Calculations on trisilylamine adsorbed on amorphous Al2O3 with 7.2 F per nm² (molecular adsorption, coverage 0.90 nm⁻²) with RPBE-D3//r²SCAN+rVV10 (remark: not checked against measurements; one small patch, and a learned potential made the glass; the surface is metastable, as it has a lower form) yield an E$_{ads}$ (negative for stable adsorption) of -1.11 eV.
Calculations on SiH$_{4}$ adsorbed on clean Si(100)-(2×2), primitive cell, buckled dimers (molecular adsorption, coverage 0.85 nm⁻²) with HSE06-D3//r²SCAN+rVV10 (remark: the same calculation in r2SCAN+rVV10 missed its lab check; at best metastable, as a reacted form is lower in r2SCAN+rVV10) yield an E$_{ads}$ (negative for stable adsorption) of -0.56 eV.
Calculations on MeCHO adsorbed on α-cristobalite SiO2(101) with 4.9 single silanols per nm² (molecular adsorption, coverage 0.61 nm⁻²) with RPBE-D3//r²SCAN+rVV10 (remark: the same calculation in r2SCAN+rVV10 missed its lab check; at best metastable, as a reacted form is lower in r2SCAN+rVV10) yield an E$_{ads}$ (negative for stable adsorption) of -0.59 eV.
Calculations on H$_{2}$O adsorbate on a fluorinated m-HfO$_{2}$($\bar{1}$11) slab, 18.3 F atoms/nm² (molecular adsorption, coverage 0.76 nm⁻²) with HSE06-D3//r²SCAN+rVV10 (remark: not checked against measurements; the surface is metastable, as it has a lower form; a bond of the surface opens) yield an E$_{ads}$ (negative for stable adsorption) of -1.12 eV.